First-principles data

V5Ru3 [Cmmm]
functional: r²SCAN
mean interband ε2 from 800 to 2500 nm: 58

NiCuAu6 [I4/mmm, #139]
functional: r²SCAN
mean interband ε2 from 800 to 2500 nm: 28

ZnNb6Te8 [P-3, #147]
functional: r²SCAN
mean interband ε2 from 800 to 2500 nm: 10

Sc8MgC5 [C2/m]
functional: r²SCAN
mean interband ε2 from 800 to 2500 nm: 16

Sc2MgPt4Ga [R-3m, #166]
functional: r²SCAN
mean interband ε2 from 800 to 2500 nm: 42

RuIrPdPt [P4mm, #99]
functional: r²SCAN
mean interband ε2 from 800 to 2500 nm: 112

HfIrPdGa [I-4m2, #119]
functional: r²SCAN
mean interband ε2 from 800 to 2500 nm: 33

HfNbTe4 [P-3m1]
functional: r2SCAN+rVV10
mean interband ε2 from 800 to 2500 nm: 19

Dy4Co3Ga16 [P4/mmm, #123]
functional: r²SCAN
mean interband ε2 from 800 to 2500 nm: 36

Sc4CoCu2Al [R-3m]
functional: r²SCAN
mean interband ε2 from 800 to 2500 nm: 30

CaLaIr2Al [Imm2, #44]
functional: r²SCAN
mean interband ε2 from 800 to 2500 nm: 29

Nb10Si3B3 [Fmm2, #42]
functional: r²SCAN
mean interband ε2 from 800 to 2500 nm: 42

Y8P3NSe3 [R-3m]
functional: r²SCAN
mean interband ε2 from 800 to 2500 nm: 12

Ca2Sn2Bi3 [C2/m]
functional: r2SCAN+rVV10
mean interband ε2 from 800 to 2500 nm: 20

MgNiAs [P4/nmm, #129]
functional: r²SCAN
mean interband ε2 from 800 to 2500 nm: 18

Nb2VB4 [Immm, #71]
functional: r²SCAN
mean interband ε2 from 800 to 2500 nm: 31

LaNiAuGe2 [I-4m2, #119]
functional: r²SCAN
mean interband ε2 from 800 to 2500 nm: 19

Pt4Cu3Ga2 [C2/m, #12]
functional: r²SCAN
mean interband ε2 from 800 to 2500 nm: 31

PdPtCuIn [I-4m2, #119]
functional: r²SCAN
mean interband ε2 from 800 to 2500 nm: 18

VNiRuGa [I-4m2, #119]
functional: r²SCAN
mean interband ε2 from 800 to 2500 nm: 42

VFeCo [I4mm, #107]
functional: r²SCAN
mean interband ε2 from 800 to 2500 nm: 28

Y4InTe2Se [P2/m, #10]
functional: r2SCAN+rVV10
mean interband ε2 from 800 to 2500 nm: 16

Ca2MgRu2 [Immm, #71]
functional: r²SCAN
mean interband ε2 from 800 to 2500 nm: 9.4

ZrRu5Al4 [P4/mmm, #123]
functional: r²SCAN
mean interband ε2 from 800 to 2500 nm: 18